Computed values

Q: What does r2SCAN meta-GGA give for CoW (No. 123)?
A: The density ρ is 15.69 g/cm³, the ⟨dNN⟩ is 2.621 Å, the cell parameter a is 2.646 Å, the cell parameter along the c axis is 3.671 Å and the avg. NN distance at the Co site (12 neighbors) is 2.629 Å.

Task: estimate the MACE-MPA-0 (machine-learned potential) result for MgCa2Sr2Ba (No. 119).
Answer: K0 14 GPa

Q: What does PET-MAD-S 1.6 (machine-learned potential) give for PdZrGeSi (No. 31)?
A: The lowest zone-centre optic mode frequency (negative when imaginary) is 74.68 cm^-1.

Q: What does r2SCAN+D3(BJ)-ATM give for ZrS2Br2 (No. 12)?
A: The ΔEf is -1.5 eV/atom.

Task: estimate the DFT-LDA result for Ga3In2As2Sb3 (No. 44).
Answer: volume per atom 28 Å³/atom

Q: What does DFT-LDA give for Zr4Si2CN (No. 164)?
A: The DOS within ~0.2 eV of EF is 0.359 states/eV per atom.

Q: What does HSE06 hybrid DFT give for c-BP (-3.6% uniaxial strain along [001])?
A: The calculated band gap Eg is 1.3 eV.
Measurements on unstrained BP (adamantine, F-43m) find a band gap of 2.0 eV (300 K).

Q: What does r2SCAN meta-GGA give for PbCsSb (No. 160)?
A: The density ρ is 5.848 g/cm³, the ⟨dNN⟩ is 3.303 Å, the cell parameter a is 4.610 Å, the cell parameter along the c axis is 21.38 Å and the avg. NN distance at the Pb site (3 neighbors) is 3.023 Å.

Q: What does HSE06 hybrid DFT give for Ca3As2P (No. 189) (-0.75% uniaxial strain along [0001])?
A: The calculated band gap Eg is 0.5 eV.

Task: estimate the Stillinger-Weber (force field) result for HgZn4S4Te (R3m).
Answer: single-crystal elastic constant C44 25.02 GPa, VRH Poisson's ratio 0.348, longitudinal sound velocity vl (polycrystalline) 5.223 km s⁻¹, speed of sound (shear waves, polycrystal) 2.521 km s⁻¹ and elastic Debye temperature θD 298.0 K

Q: What does HSE06 hybrid DFT give for SnHgAg2S2TeSe (No. 1)?
A: The calculated band gap Eg is 0.6 eV.

Q: What does MACE-MPA-0 (machine-learned potential) give for CdSnGeZnSe4 (No. 6)?
A: The Voigt–Reuss–Hill shear modulus is 12.43 GPa, the aggregate Young's modulus Y (VRH) is 31.81 GPa, the VRH Poisson's ratio is 0.279, the longitudinal sound velocity vl (polycrystalline) is 2.809 km s⁻¹, the speed of sound (shear waves, polycrystal) is 1.555 km s⁻¹ and the elastic Debye temperature θD is 170.6 K.

Task: estimate the MACE-MPA-0 (machine-learned potential) result for Ti2Y (No. 166).
Answer: lowest zone-centre optic mode frequency (negative when imaginary) 75.46 cm^-1

Task: estimate the r2SCAN meta-GGA result for InScO2 (R-3m).
Answer: cell parameter a 3.373 Å, cell parameter along the c axis 18.58 Å, density ρ 5.221 g/cm³ and ⟨dNN⟩ 2.091 Å

Q: What does PET-OMat-S (machine-learned potential) give for AlCoVLi (No. 216) (+1.2% biaxial strain in the (001) plane) (remark: without LO-TO splitting)?
A: The highest optical phonon frequency at Γ is 502 cm^-1.

Q: What does r2SCAN meta-GGA give for TiNiCuSi2 (I-4m2)?
A: The density ρ is 5.766 g/cm³, the ⟨dNN⟩ is 2.367 Å, the cell parameter a is 3.588 Å, the cell parameter along the c axis is 10.12 Å and the avg. NN distance at the Ti site (16 neighbors) is 2.939 Å.

Q: What does BEEF-vdW give for Sr3PCl3 (No. 221)?
A: The ΔEf is -2.2 eV/atom.

Task: estimate the PBEsol+SOC result for InFeZr2 (No. 123).
Answer: DOS within ~0.2 eV of EF 0.814 states/eV per atom, largest atomic spin magnetic moment 1.007 Bohr magnetons and maximum absolute m_orb over all atomic sites 0.023 Bohr magnetons

Task: estimate the HSEsol result for Zn2Pd2Ca (No. 69).
Answer: DOS within ~0.4 eV of EF 0.278 states/eV per atom

Task: estimate the GGA-PBEsol result for Rb2BaMgSb2 (P-4m2) (remark: doubtful).
Answer: static εr 18

Task: estimate the r2SCAN+D3(BJ) result for α-SnO (No. 129) (-3% uniaxial strain along [110]) (remark: without LO-TO splitting).
Answer: highest optical phonon frequency at Γ 533 cm^-1

Task: estimate the PET-OMat-S (machine-learned potential) result for ScCoZn (Imma).
Answer: volume per atom 15 Å³/atom

Task: estimate the DD-r2SCANH result for Ga2AlAg3O6 (No. 12) (-1% uniaxial strain along [001]).
Answer: calculated lowest direct bandgap 2.995 eV

Q: What does WC give for GaAlIn2Te4 (No. 121)?
A: The ΔEf is -0.3 eV/atom.

Task: estimate the PBEsol+DMFT result for Pd2PtMg (No. 123).
Answer: largest screened d-shell local moment in the paramagnetic phase 0.043 Bohr magnetons, largest instantaneous d-electron local moment 0.615 Bohr magnetons and m*/m_band 1.037

Q: What does GGA-PBEsol give for SnZn2Mg2SiO8 (No. 12)?
A: The lowest zone-centre optic mode frequency (negative when imaginary) is 137.0 cm^-1.

Task: estimate the PET-MAD-S 1.6 (machine-learned potential) result for ZnC4H4Se4 (C2).
Answer: volume per atom 19 Å³/atom

Task: estimate the HSE06 hybrid DFT result for AuSbF6 (No. 148) (remark: without LO-TO splitting).
Answer: highest optical phonon frequency at Γ 628 cm^-1

Task: estimate the GGA-PBEsol result for GaB2P3 (P3m1).
Answer: Voigt–Reuss–Hill shear modulus 87.50 GPa, aggregate Young's modulus Y (VRH) 212.4 GPa, single-crystal elastic constant C11 231.3 GPa, single-crystal elastic constant C12 52.88 GPa, single-crystal elastic constant C13 60.61 GPa and single-crystal elastic constant C33 314.9 GPa

Task: estimate the HSE06 hybrid DFT result for MgHg4Se4Te (No. 44).
Answer: calculated band gap Eg 0.3 eV

Q: What does DD-PBE0 give for ScGaK2O4 (No. 10)?
A: The calculated lowest direct bandgap is 5.962 eV.

Task: estimate the GGA-PBEsol result for Sn2HfO6 (No. 162).
Answer: volume per atom 12 Å³/atom